{"compound": "Eu₂Sn₂O₇ (europium stannate)", "space_group": "Fd3̄m", "method": "r²SCAN", "average volume per atom [A^3/atom]": 13.2}
{"compound": "LiSrB₃S₆", "space_group": "Cc", "method": "r²SCAN", "B–S nearest-neighbor distance [angstrom]": 1.77, "Li–S nearest-neighbor distance [angstrom]": 2.49, "Sr–S nearest-neighbor distance [angstrom]": 3.03}
{"compound": "YNi3AuB", "space_group": "P6/mmm", "method": "r²SCAN", "root-mean-square displacement of boron along the c axis at 298 K [angstrom]": 0.073, "root mean square atomic displacement (B, ⊥ c, 298 K) [angstrom]": 0.080}
{"compound": "chalcopyrite copper gallium selenide", "space_group": "I4̄2d", "system": "electrons in the conduction band", "method": "HSE06+SOC", "thermopower at 600 K for a doping level of 1e+18 cm⁻³ [μV K⁻¹]": -312, "thermopower at 600 K for a doping level of 1e+19 cm⁻³ [μV K⁻¹]": -138, "thermopower at 600 K for a doping level of 1e+20 cm⁻³ [μV K⁻¹]": -44}
{"compound": "TaGa3", "space_group": "I4/mmm", "method": "PBEsol+SOC", "ωp (E ∥ a) [eV]": 2.3, "Drude plasma energy ħω_p in the c direction [eV]": 2.1}
{"compound": "Ag₂HgGeSeS₃", "space_group": "Cm", "method": "r2SCAN+SOC", "remark": "The undoped crystal's own electrons and holes change the coefficient by 10 μV/K or more up to 10¹⁹ per cm³ at 600 K and up to 10²⁰ at 900 K, and the second set's often at heavier doping and lower temperature too. Those values, of which some even have their sign reversed, hang on the gap, and on giving electrons and holes the same relaxation time. r2SCAN usually makes a gap too narrow. HSE06 gives these bands a gap of 1.04 eV", "intrinsic carrier conc. (T = 300 K) [cm^-3]": 2.5e+15, "intrinsic carrier conc. (T = 600 K) [cm^-3]": 5.1e+17, "intrinsic carrier conc. (T = 900 K) [cm^-3]": 3.9e+18}
{"compound": "zinc-blende aluminum nitride", "system": "electrons in the conduction band", "method": "HSE06+SOC", "thermopower at 600 K for a doping level of 1e+18 cm⁻³ [μV K⁻¹]": -550, "thermopower at 600 K for a doping level of 1e+19 cm⁻³ [μV K⁻¹]": -353, "thermopower at 600 K for a doping level of 1e+20 cm⁻³ [μV K⁻¹]": -168, "thermopower at 600 K for a doping level of 1e+21 cm⁻³ [μV K⁻¹]": -48}
{"compound": "CuAuIn₂Te₄", "space_group": "I4̄", "system": "at 300 K", "method": "r2SCAN+rVV10", "intragrain lattice thermal conductivity along a for a grain size of 100 nm [W/m-K]": 0.73, "lattice thermal conductivity along the b axis within a single 100 nm grain [W/m-K]": 0.73, "intragranular κ_lat along the c axis (grain size 100 nm) [W/m-K]": 0.53}
{"compound": "Sr3WO6", "space_group": "P21/c", "system": "electrons", "method": "r2SCAN+SOC", "thermopower at 900 K for a doping level of 1e+18 cm⁻³ [μV K⁻¹]": -739, "thermopower at 900 K for a doping level of 1e+19 cm⁻³ [μV K⁻¹]": -541, "thermopower at 900 K for a doping level of 1e+20 cm⁻³ [μV K⁻¹]": -345, "thermopower at 900 K for a doping level of 1e+21 cm⁻³ [μV K⁻¹]": -164}
{"compound": "Rh₂Al₅", "space_group": "P6₃/mmc", "system": "Al 2p3/2 core level", "method": "HSE06", "Fermi-referenced EB [eV]": 73.07}
{"compound": "Sr2FePdO6", "space_group": "R-3", "method": "r2SCAN+U", "Fe–O nearest-neighbor distance [angstrom]": 1.97, "Pd–O nearest-neighbor distance [angstrom]": 1.99, "Sr–O nearest-neighbor distance [angstrom]": 2.54}
{"compound": "Ag₂ZnSiTe₄", "space_group": "I4̄2m", "method": "r2SCAN+rVV10 and r2SCAN", "C11 [GPa]": 61.8, "C12 [GPa]": 43.2, "C13 [GPa]": 43.7, "C33 [GPa]": 69.2, "C44 [GPa]": 20.0, "C66 [GPa]": 23.5}
{"compound": "CsHgAsS₃", "space_group": "P2₁/c", "method": "r2SCAN+rVV10", "phonon free energy at 50 K [meV per atom]": 27, "phonon free energy at 100 K [meV per atom]": 20, "phonon free energy at 200 K [meV per atom]": -7, "phonon free energy at 298 K [meV per atom]": -44, "phonon free energy at 600 K [meV per atom]": -202, "phonon free energy at 1000 K [meV per atom]": -470}
{"compound": "SrGaAsO", "space_group": "P6₃mc", "method": "r²SCAN", "ΔHf [eV atom⁻¹]": -1.80}
{"compound": "BaZnV₂O₇ (barium zinc pyrovanadate)", "space_group": "P2₁/c", "system": "electrons in the conduction band", "method": "r2SCAN+SOC", "remark": "The electrons are so heavy that they may hop rather than move in bands, which the calculation assumes", "thermopower at 900 K for a doping level of 1e+18 cm⁻³ [μV K⁻¹]": -818, "thermopower at 900 K for a doping level of 1e+19 cm⁻³ [μV K⁻¹]": -619, "thermopower at 900 K for a doping level of 1e+20 cm⁻³ [μV K⁻¹]": -420, "thermopower at 900 K for a doping level of 1e+21 cm⁻³ [μV K⁻¹]": -220}
{"compound": "Nd₂WO₆ (neodymium oxytungstate)", "space_group": "P2₁2₁2₁", "system": "at 300 K", "method": "r²SCAN", "wavenumber below which vibrational modes carry 50% of the heat current [cm-1]": 41, "wavenumber below which vibrational modes carry 90% of the heat current [cm-1]": 100}